Simulation summary

[r2SCAN] Sr2GdSbO6 (No. 14): mean on site force constant (Sr) = 104 N/m, mean on site force constant (Gd) = 258 N/m, mean on site force constant (Sb) = 580 N/m, mean on site force constant (O) = 178 N/m
[r2SCAN] lithium dihydrogen arsenate (No. 33): vibrational free energy (50 K) = 132 meV/atom, vibrational free energy (100 K) = 130 meV/atom, vibrational free energy (200 K) = 123 meV/atom, vibrational free energy (298 K) = 110 meV/atom, vibrational free energy (600 K) = 43 meV/atom, vibrational free energy (1000 K) = -93 meV/atom
[r²SCAN+U] Ba4FeTaO8 (No. 65), calculated at 300 K: frequency below which heat is carried (50%) = 52 cm-1, frequency below which heat is carried (90%) = 219 cm-1
[r2SCAN] alpha-silver antimony disulfide (No. 15): powder d = 0.00 pm/V, largest d with pump and harmonic polarised alike = 0.00 pm/V
[HSE06] HfVO4 (C2/m): electronic permittivity = 4.18, refractive index = 2.04, birefringence = 0.100, reflectance below the gap = 0.118, electronic polarisability = 9.57 Å³ per formula unit
[r²SCAN+rVV10 and r²SCAN] BiSe2 (C2/m): electron Frohlich coupling = 0.621, electron polaron binding = 11 meV, electron polaron mass = 0.28 m_e, hole Frohlich coupling = 0.737, hole polaron binding = 13 meV, hole polaron mass = 0.44 m_e
[r2SCAN] Zn3SeS2 (No. 9) (remark: signs depend on the cell's orientation): Pockels coefficient (r23) = -1.14 pm/V, Pockels coefficient (r13) = -1.14 pm/V, Pockels coefficient (r31) = 0.01 pm/V, Pockels coefficient (r53) = 0.00 pm/V
[r2SCAN] Ba3Ga2Al3 (No. 194): rms displacement along one axis at 298 K (Ba) = 0.154 Å, rms displacement along one axis at 298 K (Ga) = 0.109 Å, rms displacement along one axis at 298 K (Al) = 0.107 Å